Simulation summary

According to r2SCAN meta-GGA, Ni2Th7N5 (Cmmm) has a shear modulus of 68 GPa and a Young's modulus of 176 GPa.

According to HSE06 hybrid DFT, pyrochlore yttrium ruthenate has a theoretical band gap of 1.6 eV.